Computed values

Formula, Space group, Theory, Calculated band gap [eV], experiment
TlBa6TiRu4O18, P-3m1, HSE06, 0.00, -
MgGa2GeP4, I-4, DD-r²SCANH with spin-orbit coupling, 1.73, -
SnO, P4/ncc, HSE06+D3, 1.45, "SnO (P4/nmm): band gap 0.7 eV (indirect, approximate)"
orthorhombic TiY2O5, -, HSE06, 5.19, -
Ra2GeO4, Cmce, HSE06, 4.83, -
NbRuAs, F-43m, HSEsol, 0.96, -
Al5Ti18Ge7N9, #8, r2SCAN, 0.00, -
Cs2TcO3F3, Cmc21, r²SCAN+rVV10, 3.36, -
ZnCdHg2S4, #121, DD-r²SCANH with spin-orbit coupling, 1.53, -
Ac2SbP, #194, HSE06, 0.06, -
Al38VN39, P31m, HSE06, 2.76, -
Ta4SbS, #99, r2SCAN, 0.00, -
B4As3S4, P312, r²SCAN+rVV10, 1.62, -
CaP2O6N2H6, P21/c, HSE06, 7.43, -
Zn2AsI, #122, r²SCAN+rVV10, 1.83, -
Ca2SrF6, #164, HSEsol, 9.17, -